* Ag<sub>2</sub>GaBSe<sub>4</sub> (102) surface (I-4), Se-terminated, with Ag<sub>2</sub>GaBSe beneath, from the bulk band edges: HSE IP 6.03 eV